| formula | space group | system | method | remark | result |
|---|---|---|---|---|---|
| ferroelectric orthorhombic HfO2 | - | point defect H_O, 4a site, nearest neighbours 4 Hf + 3 O, d_avg = 2.33 Å | r2SCAN | this charge state isn't settled | net atomic charge of H from Bader analysis, defect charge state -3 -0.70 e |
| amorphous SiO2 with 4.1 OH per nm² | - | reaction [C5H13O2Si]* + Mo(PhEt)2 → [C5H13O2Si]Mo(PhEt)* + PhEt (Mo(PhEt)2 = bis(ethylbenzene)molybdenum) at a full inhibitor layer of trimethoxy(propyl)silane (bound by Si(nPr)(OMe)3 + H* → SiC5H13O2* + CH4O; 2.8 per nm²), less one molecule per cell,, 1.45 nm² cell, gas at 10 Pa | transition-state theory on rev-vdW-DF2//r2SCAN+rVV10 | not checked against measurements; from a constrained structure, not a true saddle; one patch of a glass that a learned potential made; the constraint may raise the top; the slab has a lower form; with estimated vibrations | log10(net TOF / s⁻¹) at 150 °C, without competing reactions -27.5; log10(net TOF / s⁻¹) at 250 °C, without competing reactions -22.6; log10(net TOF / s⁻¹) at 350 °C, without competing reactions -19.3 |
| amorphous InGaZnO4 | - | In atom (bonded to 5 O; to 4 O without the defect; 2.42 Å from the defect) at interstitial H (charge -1; as a hydroxyl; nearest metals In at 2.4 Å, Zn at 2.5 Å, Ga at 2.6 Å, Zn at 2.9 Å and In at 3.0 Å) | r2SCAN | not checked against measurements; a learned potential made the glass; the structure isn't a minimum in HSE06; it may ionize in a larger cell; metals trap two of the electrons, and in HSE06 such forms are almost never as stable as charge +1; without the cell's charged background, about 0.2 eV higher per unit of positive charge; with the core hole its sign may differ | initial-state indium 1s core-electron binding energy minus its mean value in the film without defects 0.07 eV; In 1s BE shift (initial state only, same atom, defective minus pristine) 0.21 eV |
| the gas-phase reaction Cr(CO)6 → Cr(CO)5 + CO | - | - | a collision-limit estimate on r2SCAN-D4//PBE0-D3(BJ) | not checked against measurements | log10(k∞,max/s⁻¹) at 200 °C -1.7; log10(k∞,max/s⁻¹) at 300 °C 1.9; log10(k∞,max/s⁻¹) at 400 °C 4.4 |
| hydroxylated α-Al2O3(0001) surface with 15.3 bridging OH groups per nm² | - | surface O atom (bonded to H and Al, and to Al of the adsorbate; donating an H bond to O; 0.2 Å above the adsorbate-free surface's top heavy atom) beside the adsorbed product of the step O-AlEt2* + H2O → O-AlEt(OH)* + C2H6 (earlier: AlEt3 monomer binds at O-H and loses Et as C2H6), coverage = 0.73/nm2 | r2SCAN+rVV10 | the product may have lower forms | bonded O–H distance 0.99 angstrom; bonded O–Al distance 1.88 angstrom; surface–adsorbate O–Al bond length 1.87 angstrom; d(H···O) of the donated H-bond 1.79 angstrom |
| Si(111) slab with every first-layer Si singly terminated by H | - | surface Si atom (bonded to H and 3 Si; 0.9 Å below the adsorbate-free surface's top heavy atom) beside reacted Cl2 (split into 2 × Cl (on Si)), coverage = 0.87/nm2 | HSE06 ΔSCF on r2SCAN+rVV10 geometries | other products may be lower | EB(Si 2p3/2) (adsorbate-free surface E_vac = 0, calibrated to one experimental line) 104.13 eV; Si 2p3/2 relative binding energy (substrate line set to zero) 0.07 eV |
| (0001) surface of β-Si3N4 with NH2 and NH coverages of 6.0 and 6.0 nm⁻² | - | C atom (in C9H17HfN2; bonded to H, 2 C and Hf; one of 5 alike) of the adsorbed product of the step N-H* + HfCp(NMe2)3 → N-Hf(C5H5)(NMe2)2* + HNMe2, coverage = 0.67/nm2 | r2SCAN+rVV10 | the product may have lower forms | bonded C–H distance 1.08 angstrom; minimum bond distance r_min(C–C) 1.41 angstrom; C-C bond length (max) 1.42 angstrom; bonded C–Hf distance 2.54 angstrom; height above the topmost non-hydrogen atom of the adsorbate-free surface 4.1 angstrom |
| the reaction H2O* + Br* → HBr* + OH* on Si-terminated Mo3Si(110) | - | - | harmonic transition-state theory on r2SCAN+rVV10//rev-vdW-DF2 | the same calculation in rev-vdW-DF2 missed its lab check on barriers | lg(kf/s⁻¹) at 200 °C, site-normalised, unit coverages 5.8; lg(kf/s⁻¹) at 300 °C, site-normalised, unit coverages 7.0; lg(kf/s⁻¹) at 400 °C, site-normalised, unit coverages 7.8; log10 of the reverse reaction rate per site in s⁻¹ at unit coverages and 300 °C 11.9 |
| V_O near the a-Al2O3/bixbyite-In2O3(001) interface | - | 0.1 angstroms inside the Al2O3 (amorphous) from interface 1 | r2SCAN | one site in one model; shallow levels aren't counted; a nearby site is lower; a lower state of another sort isn't counted; a lower structure may be missing | most stable charge state from the valence-band maximum to the conduction-band minimum of bixbyite In2O3 2 e |
| reaction CuI* + Si(CH3)3* → Cu* + SiI(CH3)3* on Cu(111) | - | - | harmonic transition-state theory on r2SCAN+rVV10//rev-vdW-DF2 | the same calculation in rev-vdW-DF2 missed its lab check on barriers; close to its periodic image, so may depend on the cell's size; the saddle is only one stage's, and another may be higher; DFT didn't follow the whole path | lg(kf/s⁻¹) at 200 °C, site-normalised, unit coverages -5.1; lg(kf/s⁻¹) at 300 °C, site-normalised, unit coverages -2.0; lg(kf/s⁻¹) at 400 °C, site-normalised, unit coverages 0.2; log10 of the reverse reaction rate per site in s⁻¹ at unit coverages and 300 °C 6.8 |
| unsupported 3-cation-layer Hf0.5Zr0.5O2 (001) slab cleaved from the tetragonal P42/nmc phase | - | hkl relative to a 3.6 Å × 3.6 Å × 5.2 Å cell, alternating Hf and Zr cation planes, unpassivated | r2SCAN+rVV10 | not checked against measurements | surface excess stress parallel to the cell edge of length 5.06 Å (positive values indicate tension) 1.89 N/m; transverse surface stress (90° to the 5.06 Å cell axis, tensile > 0) 1.94 N/m; unsigned shear surface stress along the cell's 5.06 Å side 0.02 N/m |
| NiSi | Pnma, no. 62 | He diffusing interstitially, He kicks out Si and takes its lattice site en route | PBEsol on rescaled r2SCAN geometries | not checked against measurements | Em (3D diffusion, without ZPE) 1.29 eV; 3D diffusion barrier with r2SCAN zero-point correction 1.23 eV |
| Si dangling bond (backed by two Si and one O) with P in place of the Si near the interface of Al2O3 on Si(001) | - | at a depth of 0.6 Å in Si, measured from interface 2 between its lower (001) face and Al2O3 | HSE06 | one site in one model | net spin magnetic moment in charge state -1 1 Bohr magnetons; closest-neighbor bond length of the P atom, to Si, charge state -1 2.252 angstrom; IAO charge of the P atom, charge state -1 -0.14 e; largest Hirshfeld-projected spin on any one atom, an P atom, charge state -1 0.63 Bohr magnetons |
| bare Mo(110) | - | bis(ethylcyclopentadienyl)ruthenium adsorbed on a full inhibitor layer of trimethoxy(propyl)silane (bound by Si(nPr)(OMe)3 → SiC5H13O2* + CH2O* + ½ H2; 2.0 per nm²), 1.54 nm² cell, gas at 10 Pa | transition-state theory on optB88-vdW//r2SCAN+rVV10 | not checked against measurements; with estimated vibrations | log10 of the equilibrium fractional coverage of the molecular (non-dissociated) precursor state at 250 °C, ignoring its reactions -5.8 |
| the reaction Al(CH3)3Br* → Al(CH3)2Br* + CH3* on W(110) | - | - | harmonic transition-state theory on RPBE//rev-vdW-DF2 | a bond is so stretched that an adsorbate may be little more than its pieces; a reactant or product has no intact minimum | lg(k_fwd/s⁻¹) at 200 °C 12.4; lg(k_fwd/s⁻¹) at 300 °C 12.5; lg(k_fwd/s⁻¹) at 400 °C 12.5 |
| hydrogenated amorphous silicon carbide (SiC:H) with 42% H (modelled as Si40C44H60) | - | reaction Si-C + H2O → Si-OH + H-C of one molecule with one Si-C bond, at one 1.86 Å bond picked as typical, with the attacked Si bonded to 1 H and 3 C, and the leaving C to 4 Si at angles of 95°, 104° and 109° to the bond, at the transition state | r2SCAN+rVV10 | the glass is a bond-switching model | net atomic charge on the attacked Si (Bader) 2.78 e; Bader effective charge of the departing C atom -2.47 e; net Bader charge on the reacting molecule's O -1.36 e; q_Bader(transferred H) 0.54 e |
| anatase O2Ti | - | point defect Fe_Ti, charge -1, spin 5/2, about D2d symmetry, nucleus: Ti with 6 O at 1.87 to 1.99 Å, 3.75 Å from the atom with the most spin, mean of 4 alike | r2SCAN on HSE06 geometries | not checked against measurements | CQ(⁴⁷Ti) -12.5 MHz |
| Ru(0001)-p(2×2)-O (θ = 1/4, hcp sites) | - | C atom (in C7H9; bonded to 3 H and C) of the adsorbed product of the step Ru(EtCp)2 → Ru(EtCp)* + EtCp*, coverage = 0.99/nm2 | RPBE ΔSCF on r2SCAN+rVV10 geometries | not checked against measurements; the product may have lower forms; the hole is probably overscreened in this small cell | core-level C 1s binding-energy shift (relative to C bonded to 3 H and C in gaseous Ru(EtCp)2, after adding the adsorbate-free surface's work function) 0.13 eV |